{"compound": "amorphous SiO2 with 4.1 OH per nm²", "system": "trichloro(cyclopentadienyl)hafnium adsorbed on a full inhibitor layer of (dimethylamino)trimethylsilane (bound by SiMe3(NMe2) + H* → SiC3H9* + C2H7N; 2.8 per nm²), less one molecule per cell,, 1.45 nm² cell", "method": "HSE06-D3(BJ)//r2SCAN+rVV10", "remark": "not checked against measurements; one patch of a glass that a learned potential made; the slab has a lower form", "molecular adsorption energy (negative if bound) [eV]": -0.87}